Calculated properties

With GFN1-xTB (tight binding), we obtain for 2H-MoSSe (P63mc) (remark: doubtful: it relaxed to a cell whose proportions differ from the given one's by over 8%) a total energy minus that of the P-6m2 configuration in which 35% of pairs are unlike of -0.382 meV per atom.